Computed values

gaseous Mn(CO)3, name: tricarbonylmanganese by CCSD(T)//ωB97X-D3(BJ) (remark: not checked against measurements; a ground state's spin is unsure; spin-contaminated) → negative-ion vertical detachment energy 1.58 eV
gaseous Si2H4, name: disilene by PBE0-D3(BJ)//ωB97X-D3(BJ) (remark: not checked against measurements) → negative-ion vertical detachment energy 1.74 eV
gaseous AlCl3(thf), name: trichloro(tetrahydrofuran)aluminium by ωB97M-V//ωB97X-D3(BJ) (remark: not checked against measurements; the ion is at best metastable) → VDE (anion optimizes to a loose complex of fragments) 2.72 eV
gaseous IrF(NH2), name: amidofluoroiridium by PBE0-D3(BJ)//ωB97X-D3(BJ) (remark: not checked against measurements) → negative-ion vertical detachment energy 2.16 eV